orthorhombic Ni5Al3 (space group No. 65), Cl_i, in the setting with a < b by LAK + defect scattering theory (remark: not checked against measurements; a host atom left its site as it relaxed) => Tr(Δρ0)/(3c) (c → 0) 38.9 μΩ cm per at.%
tetragonal Al3Zr (space group No. 139), Co_Zr, Strukturbericht D0_23 by RPBE + defect scattering theory (remark: not checked against measurements; it's magnetic in only some functionals) => Tr(Δρ0)/(3c) (c → 0) 62.2 μΩ cm per at.%